Computed values

At the r2SCAN level, Sn4CuPd3Y2 (P-4m2) shows a states at the Fermi level of 0.42 per eV per atom. At the r2SCAN+U level, Al4Mn13Sb2Si2O28 (C2/m) shows a bulk over shear modulus of 2.58, a longitudinal sound speed of 6.90 km/s, a transverse sound speed of 3.48 km/s, a mean sound speed of 3.91 km/s, a Debye temperature of 513 K and a minimum lattice thermal conductivity of 1.5 W/(m K). According to r2SCAN+rVV10, Ge2AsTe6 (C2/c) has a plasma frequency of 2.58 eV, a rms Fermi velocity of 4.09 ×10⁵ m/s, a resistivity times mean free path of 33.1 ×10⁻¹⁶ Ω m², a lowest plasma frequency of 2.22 eV, a highest plasma frequency of 2.90 eV and a resistivity times mean free path along best axis of 25.9 ×10⁻¹⁶ Ω m². According to r2SCAN, PbTlCs (Cm) has a nearest neighbours (Pb–Pb) of 3.15 Å, a nearest neighbours (Tl–Pb) of 3.23 Å, a nearest neighbours (Cs–Tl) of 3.90 Å and a nearest neighbours (Cs–Pb) of 3.97 Å. According to r2SCAN+rVV10, MnPd2Te6 (C2/m) has a site moments (Mn) of 3.66 μB and a site moments (Pd) of 0.03 μB. At the r2SCAN level, Zn3Zr12Sc (P4/mmm) shows a plasma frequency of 2.50 eV, a rms Fermi velocity of 2.25 ×10⁵ m/s, a resistivity times mean free path of 19.8 ×10⁻¹⁶ Ω m², a lowest plasma frequency of 2.28 eV, a highest plasma frequency of 2.60 eV and a resistivity times mean free path along best axis of 17.6 ×10⁻¹⁶ Ω m². At the r2SCAN level, Sc6As5P (C2/m) (remark: metallic, and in good metals electrons carry most of the heat) shows a bulk over shear modulus of 1.50, a longitudinal sound speed of 6.18 km/s, a transverse sound speed of 3.67 km/s, a mean sound speed of 4.06 km/s, a Debye temperature of 444 K and a minimum lattice thermal conductivity of 1.0 W/(m K). At the r2SCAN level, Sn3Pt4MgSr2 (P-4m2) shows a states at the Fermi level of 0.51 per eV per atom. At the r2SCAN level, Pd31Si12 (P321) shows a mean Bader charge (Pd) of -0.33 e and a mean Bader charge (Si) of 0.85 e. According to r2SCAN+rVV10, CaI2·8H2O (P-1) has a nearest neighbours (O–H) of 0.97 Å, a nearest neighbours (Ca–O) of 2.36 Å and a nearest neighbours (H–I) of 2.48 Å. At the r2SCAN level, CuRuLa (Imma) shows a colour CIELAB (L*) of 80, a colour CIELAB (a*) of 1, a colour CIELAB (b*) of -1 and a colour CIELAB (C*) of 1. At the r2SCAN level, CuWTa2 (P4/mmm) shows a volume of 15.9 Å³/atom. At the r2SCAN level, YPtZnAl2 (I4mm) shows a states at the Fermi level of 0.43 per eV per atom. According to r2SCAN+rVV10 shifted to the HSE06 gap, ordered Cd0.5Zn0.5Te0.25Se0.75 (C2) has a calculated onset above band gap of 0.07 eV, an onset of direct absorption at 10 per μm of 3.20 eV, a direct absorption at 589 nm of 3.5 per μm and an efficiency of an ideal solar cell 0.5 μm thick by direct absorption of 24.8 %. According to r2SCAN, AlRuMnV (F-43m) has an electrons per atom (filled shells, Al 3p) of 2.4 and a band centre from the Fermi level (filled shells, Al 3p) of -3.72 eV. According to r2SCAN, the 193Ir Mössbauer spectrum of GaIr2Y3 (P4/mmm) has an isomer shift against Ir metal (Ir) of 1.43 mm/s.